Computed values

Cs2SnClBr5 [I4mm] / DD-r²SCANH / calculated smallest direct gap 4.364 eV
Rb2MgI4 [I4/mmm] / PET-MAD-S 1.6 (machine-learned potential) (remark: without LO-TO splitting) / maximum zone-center phonon frequency (no LO-TO splitting) 174 cm-1
Ba6Sr2CaZn3 [Cmm2] / PET-OMAD-S (machine-learned potential) / V/N 41.5 Å3/atom
intermetallic Zr2VZn [P4/mmm] / r2SCAN meta-GGA / mass per unit volume 6.768 g/cm³ / nearest-neighbor distance averaged over all atoms 2.863 Å / cell parameter a 3.345 Å / cell parameter along the c axis 6.553 Å / average distance from the Zr site to its 14 nearest neighbors 3.068 Å
PNS [I212121] / HSE06 hybrid DFT / calculated bandgap energy 3.68 eV
HgGe2ZnTe4 [C2/m] / r2SCAN meta-GGA / heat of formation -0.07 eV atom⁻¹
B4CO4 [I-4] / HSE06 hybrid DFT / calculated smallest direct gap 7.353 eV
MoRuNiAl [F-43m] / HSE06 hybrid DFT / calculated bandgap energy 0.00 eV
intermetallic Cu2AgZn [P4/mmm] / HSE03 / N(E) within ~0.2 eV of EF 0.255 states/eV per atom
ordered Mg0.5Cd0.5Y [P4mm] / AM05 / N(E) within ~0.2 eV of EF 1.069 states/eV per atom / average band velocity magnitude at EF 3.478 10⁵ m/s
magnesium mercury zinc selenide Mg2HgZn2Se5 [I-4m2], at 1.5 GPa / r2SCAN meta-GGA / calculated bandgap energy 1.48 eV
HfZrS4 [P2/m], -3% uniaxial strain along [010] / DFT-LDA / calculated bandgap energy 0.57 eV
H2GaCl5 [P1] / DFT-LDA (remark: without LO-TO splitting) / maximum zone-center phonon frequency (no LO-TO splitting) 2302 cm-1
intermetallic Sc2PdCu2 [I4/mmm] / AM05 / N(E) within ~0.2 eV of EF 0.451 states/eV per atom
intermetallic Al3Zr [P4/mmm] / r²SCAN+rVV10 / N(E) within ~0.2 eV of EF 0.688 states/eV per atom / average band velocity magnitude at EF 4.511 10⁵ m/s
antiperovskite Gd3AlC, -3.6% biaxial strain in the (001) plane / SevenNet-0 (machine-learned potential) (remark: without LO-TO splitting) / maximum zone-center phonon frequency (no LO-TO splitting) 514 cm-1
Nb4V2C3 [P31m] / SCAN / calculated bandgap energy 0.00 eV
yttrium hafnium carbide Y2HfC3 [I4/mmm] / HSE06 hybrid DFT / N(E) within ~0.2 eV of EF 0.517 states/eV per atom
intermetallic V2Sn [I4/mmm], at 6 GPa / PBEsol+DMFT / largest paramagnetic-state d-shell local moment at long times 0.211 Bohr magnetons / largest instantaneous d-shell magnetic moment 1.908 Bohr magnetons / quasiparticle mass enhancement 1.330
beryllium cadmium tin phosphide BeCdSn2P4 [I-4] / GLLB-SC / hole effective mass mh* harmonically averaged over directions 0.226 mₑ
AlBNSb [Pmm2] / r2SCAN meta-GGA / N(E) within ~0.2 eV of EF 0.231 states/eV per atom / average band velocity magnitude at EF 7.471 10⁵ m/s
intermetallic CoPdNi2 [P4/mmm] / r2SCAN meta-GGA / lowest zone-center optical phonon frequency (negative if imaginary) 157.8 cm-1
calcium gold silicide CaAu2Si2 [I4/mmm] / r2SCAN meta-GGA / N(E) within ~0.2 eV of EF 0.259 states/eV per atom / isotropically averaged Drude plasma energy 5.696 eV / intraband plasma energy for polarisation parallel to the basal plane 5.455 eV / c-axis Drude plasma frequency 6.151 eV / ρ0λ averaged over transport directions 15.06 10⁻¹⁶ Ω m² / ab-plane ρ × λ 16.43 10⁻¹⁶ Ω m²
intermetallic Ag6CuNiIn4 [Cm] / HISS (remark: doubtful) / N(E) within ~0.4 eV of EF 0.226 states/eV per atom